the reaction cod* + O* → cyclo[CCH2CH2CHCHCH2CH2CH]* + OH* on Ir(211) (cod: 1,5-cyclooctadiene) was studied in r2SCAN+rVV10//rev-vdW-DF2 (remark: the same calculation in rev-vdW-DF2 missed its lab check), where its activation barrier from the separately adsorbed reactants equals 1.70 eV. Within ωB97M-V//PBE0-D3(BJ), the gas-phase reaction AsMe3 → AsMe2 + Me is found to have a bond dissociation enthalpy at 298 K of 271.2 kJ/mol, a Gibbs energy of reaction at 298 K and 1 bar of 221 kJ/mol, a Gibbs energy of reaction at 500 K and 1 bar of 187 kJ/mol and a Gibbs energy of reaction at 700 K and 1 bar of 153 kJ/mol. V_O with added H near the a-SiO₂/a-InGaZnO₄ interface (model 2) (2.3 Å into the amorphous InGaZnO4 from interface 1) was studied in HSE06 (remark: one site in one model; the defect moves or rebonds away from this site; an unsure charge correction; a lower structure may be missing; the passivant doesn't stay bonded at the defect; a nearby site is lower; a lower state of another sort isn't counted; includes a wider rearrangement of the stack; not checked against measurements), where its passivation reaction energy (negative if exothermic) exchanging atoms with H2 molecules (Fermi level at mid-gap of amorphous InGaZnO4) equals -1.58 eV. Within r2SCAN+rVV10, the reaction Si-H + HCl → Si-Cl + H2 of one molecule with one Si-H bond in hydrogenated a-SiCN containing 39 atom % H (Si₃₆N₂₂C₂₈H₅₄ supercell) (at one 1.5 Å bond picked for a low product, with the attacked Si bonded to 1 H, 1 N and 2 C, and the leaving H to 1 Si, in the product) (remark: the glass is a bond-switching model) is found to have a distance from the attacked Si to the molecule's Cl of 2.10 Å. the reaction Si2H6* → 2 SiH3* on Si-terminated NiSi2(111) precovered with 3.3 acac per nm² (1.54 nm² cell, acac: acetylacetonate) was studied in r2SCAN+rVV10//rev-vdW-DF2 (remark: not checked against measurements), where its reaction energy (each species adsorbed separately) equals -0.82 eV. Within r2SCAN+rVV10, a monolayer of SnTe isostructural with SnS (at +2% strain along the armchair axis with the other axis held, relaxed from a polar start) (remark: not checked against measurements) is found to have a calculated band gap of 1.00 eV. Within RPBE//r2SCAN+rVV10, the reaction SnH4(g) + H* → SnH3* + H2(g) (exchange with a surface group; the two bonds swap partners) at a surface Ge atom on H-covered Ge(110) (1.36 nm² cell) (remark: not checked against measurements) is found to have an activation barrier (from the adsorbed state) of 1.80 eV, a transition-state energy (relative to the separated reactants) of 1.89 eV and an overall barrier (largest rise from any state to a later one, desorption included) of 1.89 eV. the reaction 1/2 [RhCl(PF3)2]2(g) + 1/2 HCOOH(g) → Rh(s) + 2 PF3(g) + 1/2 CO2(g) + HCl(g) was studied in rev-vdW-DF2 (remark: this method missed its lab check, putting depositions too far uphill), where its electronic reaction energy equals 1.06 eV, its reaction free energy with each gas at 1 bar (200 °C) equals -0.98 eV, its reaction free energy with each gas at 1 bar (300 °C) equals -1.35 eV and its reaction free energy with each gas at 1 bar (400 °C) equals -1.72 eV. Within HSE06 on r2SCAN geometries, an O atom (bonded to 2 In and 2 Zn; 3.77 Å from the defect) at an O vacancy (charge +2; the missing O was bonded to 1 In and 3 Zn; nearest metals Zn at 1.9 Å, In at 2.6 Å, Zn at 2.7 Å, Zn at 2.7 Å and Zn at 3.1 Å) in a-InZnO (In:Zn = 1:3) (remark: such values missed their lab check; a learned potential made the glass) is found to have a quadrupole coupling C_Q of ¹⁷O of 2.38 MHz. Within ωB97M(2)//PBE0-D3(BJ), the gas-phase reaction Al(hfac)3 + H2O → Al(OH)(hfac)2 + Hhfac (hfac: hexafluoroacetylacetonato) (remark: not checked against measurements; the saddle lies below the separated products; the barrier from the reactants' complex may be much higher) is found to have an activation enthalpy at 298 K (one step, from separated reactants) of 91.3 kJ/mol. An In atom (bonded to 6 O; 2.70 Å from the defect) at interstitial H (charge +1; as a hydroxyl; nearest metals In at 2.7 Å, In at 2.7 Å, In at 2.9 Å, Ga at 2.9 Å and In at 3.0 Å) in a-InGaO (In:Ga = 1:1) was studied in r2SCAN (remark: not checked against measurements; a learned potential made the glass; without the cell's charged background, about 0.2 eV higher per unit of positive charge; with the core hole its sign may differ), where its initial-state In 1s binding-energy shift (relative to its element's mean in the defect-free film) equals -0.25 eV and its initial-state In 1s binding-energy shift (relative to the same atom without the defect) equals -0.02 eV. Within ωB97M-V//ωB97X-D3(BJ), the gas-phase dissociation Zr(MeCp)⁺ → Zr⁺ + MeCp (remark: not checked against measurements; an atom's spin-orbit lowering may be too small) is found to have a dissociation energy at 0 K of 5.20 eV. gaseous AlMe(nPr)⁺ (singlet, cation of: methyl(propyl)aluminium) was studied in ωB97X-D3(BJ), where its Hirshfeld charge on the Al atom equals 0.79 e, its Hirshfeld charge on the methyl ligand equals -0.03 e and its Hirshfeld charge on the propyl ligand equals 0.23 e. Within transition-state theory on RPBE//r2SCAN+rVV10, the reaction O-H* + AlMe2(OiPr) → O-AlMe2* + iPrOH (first ligand exchange) on hydroxylated α-Al2O3(0001), with 15.3 bridging OH per nm² (1.37 nm² cell) (remark: r2SCAN+rVV10 missed its lab check on barriers; the products lie above the transition state) is found to have a log10 of the rate constant of crossing the barrier in s⁻¹ (from the adsorbed state, 100 °C) of 5.2, a log10 of the rate constant of crossing the barrier in s⁻¹ (from the adsorbed state, 200 °C) of 6.7, a log10 of the rate constant of crossing the barrier in s⁻¹ (from the adsorbed state, 300 °C) of 7.7 and a log10 of the rate constant of crossing the barrier in s⁻¹ (from the adsorbed state, 400 °C) of 8.5. Within HSE06 on r2SCAN geometries, an In atom (with a share of the trapped electrons; neighbours O at 2.16, 2.26, 2.28, 2.34 and 2.65 Å; nearest metal Ga at 2.59 Å; 4.85 Å from the defect) at interstitial H (charge -1; as a hydroxyl; nearest metals Zn at 2.3 Å, Ga at 2.5 Å, Ga at 2.5 Å, Zn at 2.6 Å and Zn at 2.8 Å) in amorphous indium gallium zinc oxide with an atomic ratio of In:Ga:Zn = 2:1:2 (remark: such values missed their lab check, which had only other elements; a learned potential made the glass; metals trap two of the electrons, and in HSE06 such forms are almost never as stable as charge +1; the sign means little, as η is near 1) is found to have a quadrupole coupling C_Q of ¹¹⁵In of 286 MHz and a field-gradient asymmetry η of 0.94. Within PBE0-D3(BJ)//ωB97X-D3(BJ), the gas-phase reaction e + TaCl₃Br → TaCl₂Br + Cl⁺ + 2e (remark: not checked against measurements; a ground state's spin is unsure) is found to have a thermochemical threshold energy at 0 K of 17.43 eV.